LAK with a full core hole on r2SCAN geometries gives the mean spectrum of 8 random O atoms in a-Ga-Zn-O (cation ratio Ga:Zn = 2:1) (no defects, quench #5, broadening = 1 eV, energy calibrated to expt. ZnO peak) (remark: not checked against measurements; a learned potential made the glass) an oxygen K-edge photoabsorption cross section at peak 1 of 2 of 1.09 Mb and a σ_peak (O K-edge, 2nd of 2 peaks) of 0.95 Mb.